Simulation summary

PBEsol on HSE06 geometries gives substitutional B on the Al site paired with substitutional Ca on the Al site in wurtzite AlN (space group P63mc) (charge 0, spin 1/2, about Cs symmetry, nucleus: Ca with 4 N at 2.19 to 2.26 Å, part of the defect, 3.0 Å from the atom with the most spin) a calcium-43 NQCC of -1.76 MHz and an integrated spin magnetization in the atom's Voronoi volume of 0.001 electrons.
PBEsol on HSE06 geometries predicts that substitutional Ca on the Ga site paired with a F interstitial defect in wurtzite GaN (charge -1, spin 1/2, about C1 symmetry, nucleus: Ca with 1 F at 2.19 Å and 4 N at 2.22 to 2.40 Å, part of the defect, 2.4 Å from the atom with the most spin) (remark: the sign means little, as η is near 1) has a calcium-43 NQCC of 3.53 MHz.
HSE06 hybrid DFT predicts that Ca on Hf's site next to a vacancy of O in monoclinic HfO2 (space group P21/c) (charge +1, spin 1/2, on the O site with 3 Hf at a mean 2.08 Å, about C1 symmetry, nucleus: Ca with 6 O at 2.20 to 2.32 Å, part of the defect, 2.26 Å from the atom with the most spin) (remark: this charge is never the stable one) has a calcium-43 NQCC of -6.33 MHz, an EFG asymmetry parameter η of 0.48, an integrated spin magnetization in the atom's Voronoi volume of 0.000 electrons, a s-orbital spin population in the atom's PAW sphere of -0.001 electrons and an integrated d spin density inside the atomic PAW sphere of -0.001 electrons.
DD-PBE0 on HSE06 geometries predicts that substitutional Ca on the Ga site paired with substitutional Ti on the Ga site in β-Ga2O3 (charge +1, spin 1/2, on the Ga site with 6 O at a mean 2.00 Å and the Ga site with 6 O at a mean 2.00 Å, about C1 symmetry, nucleus: Ca with 6 O at 2.14 to 2.30 Å, part of the defect, 2.3 Å from the atom with the most spin) (remark: the sign means little, as η is near 1) has a calcium-43 NQCC of -3.92 MHz.
r²SCAN on HSE06 geometries predicts that Ca on Al's site next to interstitial Cu in α-Al2O3 (space group R-3c) (charge -1, spin 1/2, about C3 symmetry, nucleus: Ca with 9 O at 2.04 to 2.80 Å, part of the defect, 2.7 Å from the atom with the most spin) (remark: this charge is never the stable one) has a calcium-43 NQCC of -8.76 MHz and an integrated spin magnetization in the atom's Voronoi volume of 0.000 electrons.